Simulation summary

C1 Mo3 N3 Ti1 (P3m1)
functional: AM05
remark: doubtful: it includes the strain energy of another functional's geometry
mixing energy relative to TiMo$_{3}$N$_{4}$ and TiMo$_{3}$C$_{4}$ in the P$\bar{6}$m2 structure: 40.14 meV/atom